DFT results

Task: estimate the MACE-MPA-0 (machine-learned potential) result for FeMoNi₂ (No. 47).
Answer: V/N 12 Å3/atom

Q: What does optB86b-vdW give for cubic InN?
A: The isotropic shear modulus μ (Hill approximation) is 49.86 GPa, the Hill-averaged Young's modulus is 132.4 GPa, the stiffness matrix element C11 is 162.9 GPa, the stiffness matrix element C12 is 110.1 GPa, the stiffness matrix element C44 is 76.21 GPa and the polycrystalline Poisson's ratio ν (Hill average) is 0.327.

Q: What does rSCAN give for Cu2InGaO4 (P-3m1)?
A: The E_form is -1.4 eV/atom.

Task: estimate the MACE-MPA-0 (machine-learned potential) result for Co₃Ir₃Nb₂ (No. 115).
Answer: stiffness matrix element C44 157.8 GPa, polycrystalline Poisson's ratio ν (Hill average) 0.302, polycrystalline P-wave velocity 5.722 km s⁻¹, isotropic aggregate VS 3.048 km s⁻¹ and Debye temperature (elastic) 422.5 K

Q: What does PBEsol+D3(BJ) give for orthorhombic Se₂Si (No. 72) ((100) biaxial strain, ε = -1.5%)?
A: The hole effective mass (harmonic mean over directions) is 1.268 m_e.

Task: estimate the LDA (VWN) result for SnNCl (P3m1) (-2% uniaxial strain along [1-100]).
Answer: computed band gap 0.7 eV

Task: estimate the revPBE result for Fe2TiO5 (Cmc21) (+3% uniaxial strain along [100]).
Answer: maximum local spin moment 3.964 μ_B

Q: What does optB88-vdW give for a sheet of Cl₂Pb (constrained to the PbBr₂ lattice)?
A: The CBM effective mass is 0.47 m_e.

Task: estimate the PBEsol result for Lu₂O₆ScY (No. 155) (at 6 GPa).
Answer: change in cell volume -3.896 %

Task: estimate the LAK result for Pb₃Pd₂ (No. 164) (remark: doubtful: it includes the strain energy of another functional's geometry).
Answer: E_form 0.0 eV/atom

Q: What does r²SCAN+SOC give for NbW4Ge3Si7 (Cm)?
A: The computed band gap is 0.0 eV.

Q: What does LDA give for HgSSeZn (No. 123)?
A: The E_form is -0.3 eV/atom.